First-principles data

PET-OMat-S (machine-learned potential) predicts that a (11-20)-oriented surface of Al3As2Sb in P3m1 (10.3 Å film) has a surface energy of 0.58 J/m^2.